{"compound": "Se2SnZn", "space_group": "R3m, rhombohedral", "system": "sheet, 2L", "method": "PBE+D3(BJ)", "remark": "doubtful", "electron affinity (EA) [eV]": 5.65}
{"compound": "O7Sc2SiTi(010) slab", "space_group": "Cm, monoclinic", "system": "8.8 Å slab", "method": "DFT-PBE", "electron affinity (EA) [eV]": 2.57}
{"compound": "As2In4NP(010) slab", "space_group": "Cm, monoclinic", "system": "8.3 Å slab", "method": "DFT-PBE", "electron affinity (EA) [eV]": 4.35}
{"compound": "c-boron phosphide(110) slab", "system": "16.0 Å slab", "method": "DFT-HSE06", "electron affinity (EA) [eV]": 4.79}
{"compound": "ordered Mg0.5Zn0.5O(110) slab", "space_group": "P4/mmm, tetragonal", "system": "8.6 Å slab", "method": "DFT-PBE", "electron affinity (EA) [eV]": 3.39}
{"compound": "ordered Hf0.5Zr0.5SSe", "system": "sheet", "method": "DFT-PBE", "electron affinity (EA) [eV]": 5.19}
{"compound": "zinc-blende SiGe", "space_group": "F-43m", "system": "(110) surface, 4.0 Å film, hydrogen-capped", "method": "HSE06@PBE", "electron affinity (EA) [eV]": 2.56}
{"compound": "orthorhombic arsenic", "system": "sheet, 1-layer", "method": "DFT (LDA)", "electron affinity (EA) [eV]": 4.13}
{"compound": "YCl3", "space_group": "C2/m", "system": "sheet, 2 layers", "method": "r2SCAN+D3(BJ)", "electron affinity (EA) [eV]": 3.27}
{"compound": "ordered Sc0.5Ga0.5N(11-20) slab", "space_group": "P3m1, trigonal", "system": "8.5 Å slab", "method": "vdW-DF-C09", "electron affinity (EA) [eV]": 2.50}
{"compound": "HInO2(100) slab", "space_group": "Pmn21, orthorhombic", "system": "10.0 Å slab", "method": "DFT-r2SCAN", "electron affinity (EA) [eV]": 4.54}
{"compound": "germanium disulfide", "space_group": "P42/nmc, tetragonal", "system": "sheet, 4L", "method": "DFT-r2SCAN", "electron affinity (EA) [eV]": 4.34}